Compound  Space group  Method  Electron effective mass m* [m_e]
Tl3La2CeSe6  C2/m  r2SCAN+rVV10  11.00